Nb1 Ta1 W1 Zn1 [I4/mmm] | r2SCAN meta-GGA | calculated density: 13.22 g/cm^3 | mean distance to the closest neighbouring atom: 2.772 Å | lattice parameter a: 4.643 Å | cell parameter along the c axis: 12.19 Å | mean bond length at the Nb site for 14-fold coordination: 2.961 Å | mean bond length at the Ta site for 14-fold coordination: 2.959 Å